Relaxed structures from a DFT study of an adlayer of dmap on Al-terminated Ni2Al3(10-11)

They can include metastable forms and reference structures, such as a clean host or a free molecule. Learned potentials proposed many of the starting structures, and made any amorphous part.

A slab (Al96C10H24N2Ni48O2), relaxed in rev-vdW-DF2 with the first 80 atoms held:
182
Lattice="14.4624 0 0 -5.5086 13.3723 0 0 0 30" pbc="T T F"
Al 3.022 0.398 6
Al 11.372 2.069 6
Al 5.26 3.741 6
Al -0.852 5.412 6
Al 7.498 7.084 6
Al 1.386 8.755 6
Al 9.737 10.427 6
Al 3.625 12.099 6
Al 5.679 1.039 6.107
Al 8.526 1.554 6.054
Al -0.432 2.711 6.107
Al 2.414 3.226 6.054
Al 7.918 4.382 6.107
Al 10.764 4.897 6.054
Al 1.806 6.054 6.107
Al 4.652 6.569 6.054
Al 10.156 7.725 6.107
Al -1.46 8.24 6.054
Al 4.044 9.397 6.107
Al 6.891 9.912 6.054
Al -2.068 11.068 6.107
Al 0.779 11.583 6.054
Al 6.283 12.74 6.107
Al -5.333 13.255 6.054
Ni 1.365 1.507 7.418
Ni 9.716 3.178 7.418
Ni 3.604 4.85 7.418
Ni -2.508 6.521 7.418
Ni 5.842 8.193 7.418
Ni -0.27 9.864 7.418
Ni 8.081 11.536 7.418
Ni 1.969 13.207 7.418
Ni 10.133 0.478 7.528
Ni 4.022 2.149 7.528
Ni 12.372 3.821 7.528
Ni 6.26 5.492 7.528
Ni 0.148 7.164 7.528
Ni 8.498 8.835 7.528
Ni 2.386 10.507 7.528
Ni -3.725 12.178 7.528
Al 5.819 0.945 8.839
Al -0.292 2.617 8.839
Al 8.058 4.288 8.839
Al 1.946 5.96 8.839
Al 10.296 7.631 8.839
Al 4.184 9.303 8.839
Al -1.928 10.974 8.839
Al 6.423 12.646 8.839
Al 2.973 0.43 8.892
Al 8.477 1.587 8.946
Al 11.324 2.102 8.892
Al 2.365 3.258 8.946
Al 5.212 3.773 8.892
Al 10.716 4.929 8.946
Al -0.9 5.445 8.892
Al 4.604 6.601 8.946
Al 7.45 7.116 8.892
Al -1.508 8.273 8.946
Al 1.338 8.788 8.892
Al 6.843 9.944 8.946
Al 9.689 10.459 8.892
Al 0.73 11.616 8.946
Al 3.577 12.131 8.892
Al -5.381 13.287 8.946
Ni 10.275 0.383 10.257
Ni 4.163 2.054 10.257
Ni 12.514 3.726 10.257
Ni 6.402 5.397 10.257
Ni 0.29 7.069 10.257
Ni 8.64 8.74 10.257
Ni 2.529 10.412 10.257
Ni -3.583 12.083 10.257
Ni 12.932 1.025 10.366
Ni 6.82 2.696 10.366
Ni 0.708 4.368 10.366
Ni 9.058 6.04 10.366
Ni 2.946 7.711 10.366
Ni -3.166 9.383 10.366
Ni 5.185 11.054 10.366
Ni -0.927 12.726 10.366
Al 10.818 4.843 11.642
Al 4.713 6.539 11.637
Al 0.85 11.554 11.635
Al -5.268 13.203 11.639
Al 8.627 1.506 11.672
Al -0.312 2.603 11.717
Al 2.494 3.162 11.667
Al 5.16 3.824 11.722
Al 7.389 7.149 11.746
Al -1.386 8.168 11.656
Al 1.278 8.835 11.73
Al 4.139 9.317 11.739
Al 6.99 9.854 11.672
Al 9.666 10.497 11.74
Al -1.927 10.994 11.703
Al 3.512 12.159 11.695
Al 2.926 0.44 11.797
Al 5.754 0.985 11.752
Al 11.299 2.138 11.805
Al 8.031 4.327 11.754
Al -0.945 5.452 11.772
Al 1.897 6.012 11.756
Al 10.226 7.652 11.776
Al 6.37 12.691 11.762
Ni 6.975 2.606 13.129
Ni 5.34 10.935 13.122
Ni 0.853 4.258 13.165
Ni 3.514 4.905 13.219
Ni -2.989 9.274 13.169
Ni 8.024 11.566 13.186
Ni 1.899 13.278 13.152
Ni 13.119 0.838 13.32
Ni 1.281 1.571 13.317
Ni 9.26 5.874 13.324
Ni -2.57 6.552 13.264
Ni 3.173 7.596 13.308
Ni 5.759 8.293 13.322
Ni -0.364 9.942 13.279
Ni -0.7 12.626 13.303
Ni 9.595 3.196 13.351
Al 11.197 4.566 14.344
Al 5.073 6.281 14.345
Al 3.721 12.233 14.318
Al -0.631 2.808 14.435
Al 5.18 3.616 14.369
Al 7.61 7.229 14.403
Al 1.356 8.687 14.388
Al 9.676 10.282 14.421
Al -2.244 11.198 14.418
Al 1.194 11.371 14.367
Al -4.915 12.956 14.363
Al 3.174 0.555 14.5
Al 11.243 1.8 14.496
Al 2.548 3.164 14.513
Al -0.758 5.49 14.492
Al -1.268 8.121 14.467
Al 8.563 1.431 14.6
Al 7.795 4.407 14.611
Al 1.827 6.037 14.557
Al 10.236 7.697 14.588
Al 3.99 9.511 14.599
Al 7.03 9.886 14.589
Al 5.854 1.035 14.659
Al 6.369 12.544 14.669
O 7.279 1.282 16.006
O 6.657 11.136 16.002
H 9.705 3.045 16.926
N 7.917 4.208 16.913
H 5.944 8.27 16.908
N 4.186 9.471 16.9
H 9.936 4.804 17.02
H 8.143 6.315 17.042
H 4.405 7.379 17.002
H 2.327 8.449 17.029
H 5.981 3.399 17.086
H 2.219 10.229 17.142
H 4.205 11.568 17.065
H 6.459 5.721 17.157
C 4.938 8.279 17.347
C 7.309 1.721 17.364
C 9.306 3.969 17.362
C 2.807 9.35 17.438
C 6.256 10.966 17.362
C 6.981 3.206 17.515
C 7.498 5.525 17.454
C 4.755 10.716 17.504
H 8.328 1.522 17.748
H 5.287 1.071 17.812
H 6.821 10.102 17.762
H 6.102 13.09 17.773
H 7.721 12.394 18.047
H 1.031 13.2 18.055
C 6.313 0.896 18.174
C 6.643 12.209 18.156
H 9.353 3.917 18.466
H 5.005 8.254 18.452
H 2.841 9.275 18.541
H 6.928 3.418 18.602
H 7.581 5.522 18.558
H 4.529 10.689 18.589
H 6.356 1.149 19.243
H 6.413 12.09 19.225

A slab (Al96C10H24N2Ni48O2), relaxed in rev-vdW-DF2 with the first 80 atoms held:
182
Lattice="14.4624 0 0 -5.5086 13.3723 0 0 0 30" pbc="T T F"
Al 3.022 0.398 6
Al 11.372 2.069 6
Al 5.26 3.741 6
Al -0.852 5.412 6
Al 7.498 7.084 6
Al 1.386 8.755 6
Al 9.737 10.427 6
Al 3.625 12.099 6
Al 5.679 1.039 6.107
Al 8.526 1.554 6.054
Al -0.432 2.711 6.107
Al 2.414 3.226 6.054
Al 7.918 4.382 6.107
Al 10.764 4.897 6.054
Al 1.806 6.054 6.107
Al 4.652 6.569 6.054
Al 10.156 7.725 6.107
Al -1.46 8.24 6.054
Al 4.044 9.397 6.107
Al 6.891 9.912 6.054
Al -2.068 11.068 6.107
Al 0.779 11.583 6.054
Al 6.283 12.74 6.107
Al -5.333 13.255 6.054
Ni 1.365 1.507 7.418
Ni 9.716 3.178 7.418
Ni 3.604 4.85 7.418
Ni -2.508 6.521 7.418
Ni 5.842 8.193 7.418
Ni -0.27 9.864 7.418
Ni 8.081 11.536 7.418
Ni 1.969 13.207 7.418
Ni 10.133 0.478 7.528
Ni 4.022 2.149 7.528
Ni 12.372 3.821 7.528
Ni 6.26 5.492 7.528
Ni 0.148 7.164 7.528
Ni 8.498 8.835 7.528
Ni 2.386 10.507 7.528
Ni -3.725 12.178 7.528
Al 5.819 0.945 8.839
Al -0.292 2.617 8.839
Al 8.058 4.288 8.839
Al 1.946 5.96 8.839
Al 10.296 7.631 8.839
Al 4.184 9.303 8.839
Al -1.928 10.974 8.839
Al 6.423 12.646 8.839
Al 2.973 0.43 8.892
Al 8.477 1.587 8.946
Al 11.324 2.102 8.892
Al 2.365 3.258 8.946
Al 5.212 3.773 8.892
Al 10.716 4.929 8.946
Al -0.9 5.445 8.892
Al 4.604 6.601 8.946
Al 7.45 7.116 8.892
Al -1.508 8.273 8.946
Al 1.338 8.788 8.892
Al 6.843 9.944 8.946
Al 9.689 10.459 8.892
Al 0.73 11.616 8.946
Al 3.577 12.131 8.892
Al -5.381 13.287 8.946
Ni 10.275 0.383 10.257
Ni 4.163 2.054 10.257
Ni 12.514 3.726 10.257
Ni 6.402 5.397 10.257
Ni 0.29 7.069 10.257
Ni 8.64 8.74 10.257
Ni 2.529 10.412 10.257
Ni -3.583 12.083 10.257
Ni 12.932 1.025 10.366
Ni 6.82 2.696 10.366
Ni 0.708 4.368 10.366
Ni 9.058 6.04 10.366
Ni 2.946 7.711 10.366
Ni -3.166 9.383 10.366
Ni 5.185 11.054 10.366
Ni -0.927 12.726 10.366
Al 10.821 4.85 11.636
Al 4.724 6.527 11.636
Al 0.836 11.536 11.636
Al -5.262 13.213 11.636
Al 8.623 1.492 11.678
Al -0.308 2.616 11.699
Al 2.499 3.17 11.655
Al 5.166 3.815 11.728
Al -0.954 5.454 11.733
Al 1.895 6.001 11.747
Al -1.363 8.178 11.679
Al 4.169 9.302 11.699
Al 6.976 9.856 11.655
Al 9.643 10.501 11.728
Al 3.523 12.14 11.733
Al 6.372 12.687 11.747
Al 2.929 0.456 11.78
Al 5.751 0.974 11.771
Al 11.291 2.143 11.789
Al 8.034 4.336 11.762
Al 7.406 7.142 11.78
Al 10.228 7.66 11.771
Al 1.306 8.829 11.789
Al -1.952 11.022 11.762
Ni 6.985 2.608 13.13
Ni -3.001 9.294 13.13
Ni 13.118 0.887 13.241
Ni 0.869 4.252 13.158
Ni 3.531 4.901 13.227
Ni -2.574 6.562 13.181
Ni 3.132 7.573 13.241
Ni 5.346 10.938 13.158
Ni 8.008 11.588 13.227
Ni 1.903 13.248 13.181
Ni 1.281 1.58 13.289
Ni 9.594 3.212 13.349
Ni 9.28 5.902 13.346
Ni 5.758 8.266 13.289
Ni -0.392 9.898 13.349
Ni -0.705 12.589 13.346
Al 11.206 4.613 14.325
Al 1.22 11.299 14.325
Al -0.615 2.828 14.417
Al 5.213 3.64 14.38
Al -0.748 5.525 14.411
Al 5.042 6.315 14.382
Al 3.862 9.514 14.417
Al 9.69 10.326 14.38
Al 3.729 12.21 14.411
Al -4.943 13.001 14.381
Al 3.143 0.507 14.463
Al 11.27 1.897 14.489
Al 2.581 3.136 14.492
Al 7.62 7.192 14.463
Al 1.284 8.583 14.489
Al 7.058 9.822 14.492
Al 8.576 1.424 14.59
Al 7.83 4.407 14.628
Al 1.855 5.995 14.563
Al -1.409 8.111 14.59
Al -2.156 11.094 14.628
Al 6.332 12.681 14.563
Al 5.843 1.044 14.656
Al 10.32 7.73 14.656
O 7.266 1.288 15.99
O -2.721 7.974 15.991
N 8.028 4.218 16.928
H 10.102 4.661 16.896
H 9.023 6.09 16.914
N -1.958 10.906 16.928
H 0.116 11.347 16.897
H -0.962 12.777 16.913
H 9.275 2.525 17.072
H -0.713 9.213 17.073
H 5.921 4.223 17.249
H 6.687 5.821 17.233
H -4.066 10.913 17.248
H -3.298 12.511 17.232
C 7.282 1.769 17.337
C 9.172 5.077 17.314
C -2.706 8.458 17.336
C -0.814 11.764 17.314
C 8.32 2.873 17.509
C -1.668 9.561 17.509
H 6.27 2.147 17.573
C 6.812 4.781 17.563
H 10.743 8.837 17.57
C -3.174 11.471 17.562
H 8.647 0.251 18.078
H 11.405 6.469 18.108
H -1.345 6.94 18.084
H 1.427 13.15 18.105
C 7.626 0.614 18.276
C -2.366 7.304 18.279
H 9.259 5.121 18.416
H -0.727 11.809 18.416
H 8.49 3.016 18.595
H -1.499 9.704 18.595
H 6.912 4.748 18.664
H -3.075 11.437 18.663
H 7.553 0.918 19.331
H -2.441 7.611 19.333

A slab (Al96C10H24N2Ni48O2), relaxed in rev-vdW-DF2 with the first 80 atoms held:
182
Lattice="14.4624 0 0 -5.5086 13.3723 0 0 0 30" pbc="T T F"
Al 3.022 0.398 6
Al 11.372 2.069 6
Al 5.26 3.741 6
Al -0.852 5.412 6
Al 7.498 7.084 6
Al 1.386 8.755 6
Al 9.737 10.427 6
Al 3.625 12.099 6
Al 5.679 1.039 6.107
Al 8.526 1.554 6.054
Al -0.432 2.711 6.107
Al 2.414 3.226 6.054
Al 7.918 4.382 6.107
Al 10.764 4.897 6.054
Al 1.806 6.054 6.107
Al 4.652 6.569 6.054
Al 10.156 7.725 6.107
Al -1.46 8.24 6.054
Al 4.044 9.397 6.107
Al 6.891 9.912 6.054
Al -2.068 11.068 6.107
Al 0.779 11.583 6.054
Al 6.283 12.74 6.107
Al -5.333 13.255 6.054
Ni 1.365 1.507 7.418
Ni 9.716 3.178 7.418
Ni 3.604 4.85 7.418
Ni -2.508 6.521 7.418
Ni 5.842 8.193 7.418
Ni -0.27 9.864 7.418
Ni 8.081 11.536 7.418
Ni 1.969 13.207 7.418
Ni 10.133 0.478 7.528
Ni 4.022 2.149 7.528
Ni 12.372 3.821 7.528
Ni 6.26 5.492 7.528
Ni 0.148 7.164 7.528
Ni 8.498 8.835 7.528
Ni 2.386 10.507 7.528
Ni -3.725 12.178 7.528
Al 5.819 0.945 8.839
Al -0.292 2.617 8.839
Al 8.058 4.288 8.839
Al 1.946 5.96 8.839
Al 10.296 7.631 8.839
Al 4.184 9.303 8.839
Al -1.928 10.974 8.839
Al 6.423 12.646 8.839
Al 2.973 0.43 8.892
Al 8.477 1.587 8.946
Al 11.324 2.102 8.892
Al 2.365 3.258 8.946
Al 5.212 3.773 8.892
Al 10.716 4.929 8.946
Al -0.9 5.445 8.892
Al 4.604 6.601 8.946
Al 7.45 7.116 8.892
Al -1.508 8.273 8.946
Al 1.338 8.788 8.892
Al 6.843 9.944 8.946
Al 9.689 10.459 8.892
Al 0.73 11.616 8.946
Al 3.577 12.131 8.892
Al -5.381 13.287 8.946
Ni 10.275 0.383 10.257
Ni 4.163 2.054 10.257
Ni 12.514 3.726 10.257
Ni 6.402 5.397 10.257
Ni 0.29 7.069 10.257
Ni 8.64 8.74 10.257
Ni 2.529 10.412 10.257
Ni -3.583 12.083 10.257
Ni 12.932 1.025 10.366
Ni 6.82 2.696 10.366
Ni 0.708 4.368 10.366
Ni 9.058 6.04 10.366
Ni 2.946 7.711 10.366
Ni -3.166 9.383 10.366
Ni 5.185 11.054 10.366
Ni -0.927 12.726 10.366
Al 8.582 1.513 11.64
Al 2.479 3.18 11.635
Al -1.403 8.199 11.64
Al 6.956 9.867 11.635
Al 2.931 0.472 11.729
Al 11.268 2.113 11.733
Al -0.347 2.662 11.748
Al 10.862 4.838 11.68
Al 1.931 5.956 11.698
Al 4.74 6.514 11.662
Al 7.408 7.158 11.729
Al 1.283 8.799 11.733
Al 4.13 9.348 11.748
Al 0.876 11.524 11.679
Al 6.408 12.643 11.698
Al -5.245 13.2 11.662
Al 5.799 0.991 11.762
Al 5.156 3.803 11.758
Al 7.983 4.317 11.782
Al -0.934 5.49 11.781
Al 10.276 7.677 11.762
Al 9.633 10.489 11.758
Al -2.002 11.003 11.782
Al 3.542 12.176 11.781
Ni 13.085 0.914 13.145
Ni 9.223 5.948 13.136
Ni 3.099 7.6 13.145
Ni -0.763 12.634 13.136
Ni 1.289 1.556 13.218
Ni 9.657 3.229 13.187
Ni 0.902 4.225 13.247
Ni 5.766 8.242 13.218
Ni -0.328 9.915 13.187
Ni 5.379 10.911 13.247
Ni 3.519 4.924 13.296
Ni -2.625 6.565 13.343
Ni 7.996 11.61 13.296
Ni 1.852 13.251 13.344
Ni 7.05 2.555 13.383
Ni -2.935 9.241 13.382
Al 8.979 1.273 14.33
Al -1.006 7.959 14.33
Al 2.946 0.265 14.379
Al 11.484 2.192 14.412
Al 2.836 2.942 14.369
Al 5.413 3.904 14.418
Al 1.622 6.177 14.414
Al 7.423 6.952 14.379
Al 1.499 8.878 14.412
Al 7.313 9.628 14.369
Al 9.89 10.591 14.418
Al 6.099 12.863 14.414
Al -0.949 5.238 14.473
Al 4.781 6.509 14.517
Al 3.529 11.925 14.473
Al -5.204 13.195 14.517
Al 5.553 1.08 14.614
Al -0.375 2.647 14.567
Al 10.831 4.784 14.594
Al 10.03 7.766 14.614
Al 4.101 9.333 14.567
Al 0.846 11.47 14.594
Al 8.114 4.376 14.688
Al -1.871 11.062 14.688
O 9.566 4.642 16.021
O -0.419 11.328 16.02
N 5.687 0.901 16.904
H 7.695 1.53 16.949
H -2.492 6.452 16.913
N 10.164 7.587 16.904
H -2.29 8.215 16.949
H 1.986 13.14 16.913
H 5.855 3.014 17.011
H 10.334 9.7 17.011
H 3.776 0.045 17.112
H 8.253 6.732 17.111
H 4.194 2.384 17.177
H 8.672 9.071 17.177
C 7.088 0.697 17.332
C -2.897 7.382 17.332
C 5.244 2.21 17.446
C 9.63 5.092 17.374
C 9.723 8.896 17.446
C -0.355 11.778 17.374
C 9.264 6.567 17.526
C -0.721 13.253 17.526
H 10.665 4.921 17.726
H 0.681 11.608 17.725
H 7.645 4.397 17.903
H -2.338 11.081 17.904
H 8.948 3.189 18.123
H -1.035 9.874 18.122
C 8.688 4.251 18.23
C -1.296 10.936 18.23
H 7.159 0.677 18.436
H -2.826 7.362 18.436
H 5.356 2.218 18.547
H 9.835 8.904 18.547
H 4.746 0.098 18.612
H 9.222 6.785 18.612
H 8.761 4.523 19.294
H -1.221 11.208 19.294

A slab (Al96C10H24N2Ni48O2), relaxed in rev-vdW-DF2 with the first 80 atoms held:
182
Lattice="14.4624 0 0 -5.5086 13.3723 0 0 0 30" pbc="T T F"
Al 3.022 0.398 6
Al 11.372 2.069 6
Al 5.26 3.741 6
Al -0.852 5.412 6
Al 7.498 7.084 6
Al 1.386 8.755 6
Al 9.737 10.427 6
Al 3.625 12.099 6
Al 5.679 1.039 6.107
Al 8.526 1.554 6.054
Al -0.432 2.711 6.107
Al 2.414 3.226 6.054
Al 7.918 4.382 6.107
Al 10.764 4.897 6.054
Al 1.806 6.054 6.107
Al 4.652 6.569 6.054
Al 10.156 7.725 6.107
Al -1.46 8.24 6.054
Al 4.044 9.397 6.107
Al 6.891 9.912 6.054
Al -2.068 11.068 6.107
Al 0.779 11.583 6.054
Al 6.283 12.74 6.107
Al -5.333 13.255 6.054
Ni 1.365 1.507 7.418
Ni 9.716 3.178 7.418
Ni 3.604 4.85 7.418
Ni -2.508 6.521 7.418
Ni 5.842 8.193 7.418
Ni -0.27 9.864 7.418
Ni 8.081 11.536 7.418
Ni 1.969 13.207 7.418
Ni 10.133 0.478 7.528
Ni 4.022 2.149 7.528
Ni 12.372 3.821 7.528
Ni 6.26 5.492 7.528
Ni 0.148 7.164 7.528
Ni 8.498 8.835 7.528
Ni 2.386 10.507 7.528
Ni -3.725 12.178 7.528
Al 5.819 0.945 8.839
Al -0.292 2.617 8.839
Al 8.058 4.288 8.839
Al 1.946 5.96 8.839
Al 10.296 7.631 8.839
Al 4.184 9.303 8.839
Al -1.928 10.974 8.839
Al 6.423 12.646 8.839
Al 2.973 0.43 8.892
Al 8.477 1.587 8.946
Al 11.324 2.102 8.892
Al 2.365 3.258 8.946
Al 5.212 3.773 8.892
Al 10.716 4.929 8.946
Al -0.9 5.445 8.892
Al 4.604 6.601 8.946
Al 7.45 7.116 8.892
Al -1.508 8.273 8.946
Al 1.338 8.788 8.892
Al 6.843 9.944 8.946
Al 9.689 10.459 8.892
Al 0.73 11.616 8.946
Al 3.577 12.131 8.892
Al -5.381 13.287 8.946
Ni 10.275 0.383 10.257
Ni 4.163 2.054 10.257
Ni 12.514 3.726 10.257
Ni 6.402 5.397 10.257
Ni 0.29 7.069 10.257
Ni 8.64 8.74 10.257
Ni 2.529 10.412 10.257
Ni -3.583 12.083 10.257
Ni 12.932 1.025 10.366
Ni 6.82 2.696 10.366
Ni 0.708 4.368 10.366
Ni 9.058 6.04 10.366
Ni 2.946 7.711 10.366
Ni -3.166 9.383 10.366
Ni 5.185 11.054 10.366
Ni -0.927 12.726 10.366
Al 10.832 4.859 11.631
Al 4.717 6.53 11.631
Al -1.383 8.184 11.65
Al 0.852 11.538 11.648
Al -5.278 13.199 11.646
Al 5.754 0.984 11.75
Al 8.617 1.499 11.67
Al 11.277 2.154 11.745
Al -0.326 2.614 11.733
Al 2.489 3.156 11.668
Al 5.152 3.826 11.719
Al 8.028 4.322 11.736
Al 1.921 5.996 11.724
Al 7.39 7.144 11.699
Al 4.134 9.332 11.737
Al 6.997 9.859 11.669
Al -1.928 10.987 11.719
Al 3.515 12.162 11.699
Al 2.927 0.435 11.801
Al -0.933 5.461 11.779
Al 10.232 7.66 11.778
Al 1.298 8.813 11.794
Al 9.664 10.493 11.784
Al 6.38 12.697 11.768
Ni 6.973 2.609 13.13
Ni 5.357 10.955 13.117
Ni 0.856 4.267 13.17
Ni 3.5 4.918 13.238
Ni 5.773 8.239 13.165
Ni -2.982 9.256 13.222
Ni 1.895 13.276 13.157
Ni 13.126 0.838 13.329
Ni 1.284 1.568 13.308
Ni 9.581 3.207 13.318
Ni 9.261 5.863 13.279
Ni -2.556 6.559 13.265
Ni 3.179 7.614 13.3
Ni -0.34 9.948 13.313
Ni 7.984 11.54 13.33
Ni -0.719 12.636 13.289
Al 11.146 4.603 14.343
Al 7.591 7.172 14.337
Al 3.687 12.18 14.327
Al -4.872 12.936 14.344
Al 11.248 1.878 14.389
Al 5.182 3.642 14.363
Al 5.048 6.32 14.363
Al -1.15 8.067 14.428
Al -2.264 11.205 14.429
Al 1.108 11.451 14.425
Al 3.179 0.563 14.513
Al -0.582 2.78 14.47
Al 2.55 3.163 14.507
Al -0.796 5.426 14.514
Al 1.756 6.115 14.488
Al 1.487 8.814 14.507
Al 9.635 10.224 14.48
Al 8.589 1.413 14.591
Al 7.805 4.404 14.596
Al 10.223 7.653 14.588
Al 4.165 9.466 14.615
Al 6.935 9.756 14.588
Al 5.856 1.055 14.656
Al 6.32 12.631 14.686
O 7.29 1.306 16.001
O 5.594 9.647 15.975
H 9.705 3.047 16.884
N 7.936 4.235 16.887
H 9.964 4.8 17.009
H 8.206 6.338 17.011
H 8.107 11.1 16.982
N 6.443 12.438 16.959
H 12.378 1.143 17.087
H 5.989 3.451 17.055
H 6.511 5.787 17.132
H 4.438 11.822 17.112
H 8.516 12.824 17.083
H 10.649 0.714 17.211
C 9.321 3.97 17.337
C 7.298 1.759 17.355
C 7.545 5.563 17.426
C 5.605 10.022 17.352
C 7.799 12.059 17.417
C 11.666 0.417 17.504
C 6.984 3.25 17.491
C 5.411 11.526 17.544
H 3.516 9.545 17.697
H 5.262 1.135 17.772
H 8.307 1.555 17.764
H 6.585 9.717 17.768
H 4.639 8.186 17.95
C 4.506 9.268 18.093
H 0.988 13.253 18.053
C 6.279 0.953 18.156
H 9.363 3.9 18.44
H 7.631 5.559 18.529
H 7.83 11.998 18.521
H 11.751 0.404 18.607
H 6.927 3.471 18.575
H 5.375 11.72 18.635
H 6.305 1.219 19.223
H 4.528 9.484 19.172

A slab (Al96C15H36N3Ni48O3), relaxed in rev-vdW-DF2 with the first 80 atoms held:
201
Lattice="14.4624 0 0 -5.5086 13.3723 0 0 0 30" pbc="T T F"
Al 3.022 0.398 6
Al 11.372 2.069 6
Al 5.26 3.741 6
Al -0.852 5.412 6
Al 7.498 7.084 6
Al 1.386 8.755 6
Al 9.737 10.427 6
Al 3.625 12.099 6
Al 5.679 1.039 6.107
Al 8.526 1.554 6.054
Al -0.432 2.711 6.107
Al 2.414 3.226 6.054
Al 7.918 4.382 6.107
Al 10.764 4.897 6.054
Al 1.806 6.054 6.107
Al 4.652 6.569 6.054
Al 10.156 7.725 6.107
Al -1.46 8.24 6.054
Al 4.044 9.397 6.107
Al 6.891 9.912 6.054
Al -2.068 11.068 6.107
Al 0.779 11.583 6.054
Al 6.283 12.74 6.107
Al -5.333 13.255 6.054
Ni 1.365 1.507 7.418
Ni 9.716 3.178 7.418
Ni 3.604 4.85 7.418
Ni -2.508 6.521 7.418
Ni 5.842 8.193 7.418
Ni -0.27 9.864 7.418
Ni 8.081 11.536 7.418
Ni 1.969 13.207 7.418
Ni 10.133 0.478 7.528
Ni 4.022 2.149 7.528
Ni 12.372 3.821 7.528
Ni 6.26 5.492 7.528
Ni 0.148 7.164 7.528
Ni 8.498 8.835 7.528
Ni 2.386 10.507 7.528
Ni -3.725 12.178 7.528
Al 5.819 0.945 8.839
Al -0.292 2.617 8.839
Al 8.058 4.288 8.839
Al 1.946 5.96 8.839
Al 10.296 7.631 8.839
Al 4.184 9.303 8.839
Al -1.928 10.974 8.839
Al 6.423 12.646 8.839
Al 2.973 0.43 8.892
Al 8.477 1.587 8.946
Al 11.324 2.102 8.892
Al 2.365 3.258 8.946
Al 5.212 3.773 8.892
Al 10.716 4.929 8.946
Al -0.9 5.445 8.892
Al 4.604 6.601 8.946
Al 7.45 7.116 8.892
Al -1.508 8.273 8.946
Al 1.338 8.788 8.892
Al 6.843 9.944 8.946
Al 9.689 10.459 8.892
Al 0.73 11.616 8.946
Al 3.577 12.131 8.892
Al -5.381 13.287 8.946
Ni 10.275 0.383 10.257
Ni 4.163 2.054 10.257
Ni 12.514 3.726 10.257
Ni 6.402 5.397 10.257
Ni 0.29 7.069 10.257
Ni 8.64 8.74 10.257
Ni 2.529 10.412 10.257
Ni -3.583 12.083 10.257
Ni 12.932 1.025 10.366
Ni 6.82 2.696 10.366
Ni 0.708 4.368 10.366
Ni 9.058 6.04 10.366
Ni 2.946 7.711 10.366
Ni -3.166 9.383 10.366
Ni 5.185 11.054 10.366
Ni -0.927 12.726 10.366
Al 8.58 1.522 11.638
Al 2.47 3.176 11.635
Al -1.406 8.195 11.643
Al 6.951 9.884 11.637
Al 2.931 0.479 11.703
Al 5.801 0.988 11.747
Al 11.254 2.125 11.696
Al 10.865 4.849 11.675
Al 1.929 5.946 11.706
Al 4.742 6.517 11.668
Al 7.411 7.166 11.729
Al 1.283 8.793 11.734
Al 0.867 11.515 11.677
Al 3.521 12.186 11.74
Al 6.382 12.652 11.741
Al -5.244 13.189 11.669
Al -0.351 2.666 11.755
Al 5.148 3.802 11.752
Al 7.977 4.322 11.776
Al -0.925 5.488 11.805
Al 10.282 7.676 11.762
Al 4.127 9.369 11.777
Al 9.631 10.484 11.77
Al -2.006 11.001 11.784
Ni 13.084 0.91 13.117
Ni 9.22 5.946 13.134
Ni 3.096 7.601 13.143
Ni -0.759 12.629 13.128
Ni 1.286 1.544 13.155
Ni 9.648 3.242 13.155
Ni 5.769 8.241 13.214
Ni -0.325 9.907 13.189
Ni 0.899 4.188 13.318
Ni 3.514 4.92 13.301
Ni 5.415 10.925 13.324
Ni 8.008 11.637 13.338
Ni 1.847 13.26 13.328
Ni 7.05 2.554 13.38
Ni -2.621 6.554 13.355
Ni -2.93 9.239 13.396
Al 2.929 0.243 14.332
Al 8.995 1.28 14.324
Al 11.48 2.212 14.319
Al 2.841 2.905 14.345
Al -0.986 7.934 14.328
Al 7.369 9.6 14.329
Al 5.411 3.912 14.41
Al 1.605 6.178 14.417
Al 7.409 6.927 14.378
Al 1.511 8.887 14.413
Al 9.922 10.642 14.427
Al 3.527 11.931 14.393
Al -0.966 5.171 14.499
Al 4.765 6.517 14.532
Al 5.525 1.091 14.582
Al 10.818 4.779 14.595
Al 10.011 7.775 14.599
Al 4.12 9.323 14.607
Al 0.853 11.477 14.589
Al 6.193 12.863 14.577
Al -5.21 13.257 14.594
Al -0.343 2.536 14.656
Al 8.112 4.361 14.679
Al -1.853 11.054 14.687
O -0.05 1.134 16.008
O 9.564 4.615 16.025
O -0.419 11.334 16.024
N 5.65 0.909 16.902
H 7.653 1.543 16.938
H -2.497 6.47 16.916
N 10.14 7.57 16.92
H 8.171 11.624 16.901
N 6.422 12.834 16.908
H 1.942 13.152 16.892
H 5.818 3.022 17.004
H -2.328 8.234 16.958
H 10.268 9.684 17.02
H 6.629 10.743 17
H 4.558 11.826 17.032
H 3.744 0.042 17.089
H 9.979 0.237 17.14
H 11.957 1.559 17.062
H 8.242 6.687 17.12
H 4.157 2.392 17.162
H 8.62 9.016 17.183
C 7.05 0.706 17.323
C -2.918 7.389 17.342
C 7.168 11.638 17.348
C 14.007 0.954 17.362
C 5.206 2.218 17.439
C 9.64 5.066 17.375
C -0.376 11.787 17.374
C 5.045 12.724 17.444
C 12.505 0.706 17.505
C 9.255 6.536 17.535
C 9.673 8.869 17.459
C -0.757 13.26 17.518
H 10.683 4.912 17.714
H 0.656 11.626 17.741
H 0.106 0.086 17.759
H -0.606 3.077 17.788
H 7.673 4.338 17.929
H -2.359 11.069 17.873
H 1.01 2.379 18.055
H 8.994 3.15 18.125
H -1.047 9.879 18.122
C -0.068 2.192 18.166
C 8.722 4.209 18.242
C -1.321 10.939 18.221
H 7.128 0.679 18.428
H -2.842 7.366 18.447
H 5.312 2.229 18.541
H 7.243 11.609 18.453
H 5.074 12.652 18.548
H 4.696 0.107 18.604
H 12.28 0.686 18.591
H 9.21 6.746 18.623
H 9.782 8.882 18.561
H -0.297 2.068 19.235
H 8.806 4.477 19.306
H -1.268 11.217 19.284
